{"compound": "NaNiRuF6", "space_group": "C2/m", "method": "r2SCAN+U", "distance between the nearest nickel and fluorine atoms [Å]": 1.97, "distance between the nearest ruthenium and fluorine atoms [Å]": 1.97, "distance between the nearest sodium and fluorine atoms [Å]": 2.37}
{"compound": "PtZnAl2", "space_group": "Cmcm", "method": "r²SCAN", "distance between the nearest platinum and aluminum atoms [Å]": 2.56, "distance between the nearest platinum and zinc atoms [Å]": 2.64}
{"compound": "HfV6P4", "space_group": "P-6m2", "method": "r²SCAN", "distance between the nearest vanadium and phosphorus atoms [Å]": 2.33, "distance between the nearest hafnium and phosphorus atoms [Å]": 2.79}
{"compound": "C14H19NO", "space_group": "C2", "method": "r2SCAN+rVV10", "distance between the nearest hydrogen and nitrogen atoms [Å]": 1.01, "distance between the nearest carbon and hydrogen atoms [Å]": 1.08, "distance between the nearest carbon and oxygen atoms [Å]": 1.24, "first-neighbor distance r(C–C) [Å]": 1.39}
{"compound": "C16H12F6N2O2Pd", "space_group": "P-1", "method": "r2SCAN+rVV10", "distance between the nearest hydrogen and carbon atoms [Å]": 1.08, "distance between the nearest carbon and oxygen atoms [Å]": 1.28, "distance between the nearest nitrogen and carbon atoms [Å]": 1.34, "distance between the nearest carbon and fluorine atoms [Å]": 1.35, "first-neighbor distance r(C–C) [Å]": 1.38, "distance between the nearest palladium and oxygen atoms [Å]": 1.98}
{"compound": "RbCdHfF7", "space_group": "Cmcm", "method": "r²SCAN", "distance between the nearest hafnium and fluorine atoms [Å]": 2.01, "distance between the nearest cadmium and fluorine atoms [Å]": 2.24, "distance between the nearest rubidium and fluorine atoms [Å]": 2.96}
{"compound": "InSn", "space_group": "Cmmm", "method": "r²SCAN", "distance between the nearest indium and tin atoms [Å]": 3.17}
{"compound": "Sr5Cu2N4", "space_group": "P4/ncc", "method": "r²SCAN", "distance between the nearest copper and nitrogen atoms [Å]": 1.85, "distance between the nearest strontium and nitrogen atoms [Å]": 2.55}
{"compound": "LiNbO2F2", "space_group": "P2_1/c", "method": "r²SCAN", "distance between the nearest niobium and oxygen atoms [Å]": 1.81, "distance between the nearest lithium and fluorine atoms [Å]": 1.92, "distance between the nearest niobium and fluorine atoms [Å]": 2.00}
{"compound": "Sr6Ca2MnFe7O24", "space_group": "Cmm2", "method": "r2SCAN+U", "distance between the nearest iron and oxygen atoms [Å]": 1.88, "distance between the nearest manganese and oxygen atoms [Å]": 1.90, "distance between the nearest calcium and oxygen atoms [Å]": 2.65, "distance between the nearest strontium and oxygen atoms [Å]": 2.69}
{"compound": "Fe3AuO", "space_group": "Cmcm", "method": "r²SCAN", "distance between the nearest iron and oxygen atoms [Å]": 2.04, "distance between the nearest iron and gold atoms [Å]": 2.61}
{"compound": "Mg5Ni4Cu", "space_group": "P4/mmm", "method": "r²SCAN", "distance between the nearest magnesium and nickel atoms [Å]": 2.61, "distance between the nearest magnesium and copper atoms [Å]": 2.69}